First-principles data

V_O near the a-ZrO2/a-Al2O3 interface, 0.1 Å into the amorphous Al2O3 from interface 1, total charge +2, reaction: H in the O vacancy + H on a nearby anion → the vacancy + H2 by HSE06 + transition-state theory with a kT/h prefactor (remark: one path at one site in one model; not checked against measurements) → log10 of the ZPE-corrected forward rate constant in s⁻¹ at 125 °C -1.7, log10 of the ZPE-corrected forward rate constant in s⁻¹ at 400 °C 4.5, base-10 logarithm of the reverse rate constant (s⁻¹) including zero-point energy at 125 °C 8.8, base-10 logarithm of the reverse rate constant (s⁻¹) including zero-point energy at 400 °C 10.7
otherwise H-covered Si(001)-2×1, reaction GeCl4(g) → GeCl3* + Cl* (dissociative adsorption; GeCl3 goes to the Si atom and Cl to the Ge atom) at neighbouring atoms of two dimers in one row (bare Si and bare Ge), 2.36 nm² cell by r2SCAN+rVV10 → bond distance of the new Ge-Si bond in the product state 2.40 Å, bond distance of the new Cl-Ge bond in the product state 2.18 Å
amorphous Si3N4 surface with 4.3 NH2 and 4.3 NH groups per nm², surface N atom (bonded to 3 Si, and to Zr of the adsorbate; 1.5 Å below the adsorbate-free surface's top heavy atom) beside intact adsorbed ZrCl4, adsorption density 0.86 nm⁻² by r2SCAN on r2SCAN+rVV10 geometries (remark: one small patch, and a learned potential made the glass; the surface is metastable, as it has a lower form) → N Bader charge (ground state) -2.23 e, final-state Bader charge of N, including the core-hole charge -1.72 e
V lattice-matched in-plane to an Au(111) substrate by r2SCAN+rVV10 (remark: this method missed its lab check on wetting) → energy per atom to add ML 1, referenced to strain-free bulk metal (negative if wetting) 0.99 eV, energy per atom to add ML 2, referenced to strain-free bulk metal -0.27 eV, energy per atom to add ML 3, referenced to strain-free bulk metal 0.24 eV, change in surface free energy from the first ML at 0 K, with the metal chemical potential set to the bulk metal 2.18 J m-2, binding energy per atom of the first monolayer relative to free atoms (positive = bound) 3.92 eV, energy per atom for the first ML to go subsurface, under the outermost substrate layer -0.75 eV
α-TeO2, molybdenum incorporated on the tellurium sublattice by r2SCAN with HSE06 band edges → q_max (stable charge states) 2 e, lowest stable charge state -2 e
a-Al2O3 (7.2 OH/nm²), reaction PH2(tBu) → PH(tBu)* + H* (PH2(tBu) = (tert-butyl)phosphine), lateral cell area: 1.11 nm² by r2SCAN+rVV10 (remark: this method missed its lab check on barriers; one patch of a glass that a learned potential made; the slab has a lower form) → activation energy from the adsorbed state 2.56 eV, transition-state energy relative to the separated reactants 1.62 eV
CO⁺ + RuI + 2e⁻ fragmentation channel of gas-phase RuI(CO) under electron impact by B2GP-PLYP-D3(BJ)//ωB97X-D3(BJ) (remark: not checked against measurements; a ground state's spin is unsure) → 0 K thermochemical limit for the reaction 15.97 eV
a-Al2O3 between platinum (111) contacts, Al atom (bonded to 6 O at 1.86 to 2.12 Å; 3.4 Å into the amorphous Al2O3 from the electrode's outer plane) in a stack by LAK ΔSCF on r2SCAN geometries (remark: atoms' shifts narrowly missed their lab check; one small model of the interface; the oxide's binding energies are probably too high) → E_B(Al 2p) relative to E_F, calibrated to one measured peak 74.38 eV